* θ-Al2O3 (C2/m), vacancy of O, on the O site with 3 Al neighbours at a mean 1.83 Å, net spin 0 μB at charge +2 and 1 μB at charge +1: HSE06 (remark: one charge is never the lowest (negative U); one vibration describes it poorly; such values missed their lab check) Huang Rhys factor (charge +2, from the geometry of charge +1) 61, effective phonon energy (charge +2, along the +2/+1 configuration coordinate) 37 meV, Huang Rhys factor (charge +1, from the geometry of charge +2) 51, effective phonon energy (charge +1, along the +2/+1 configuration coordinate) 39 meV, emission width at 0 K (electron capture at charge +2) 0.49 eV, emission width at 0 K (hole capture at charge +1) 0.62 eV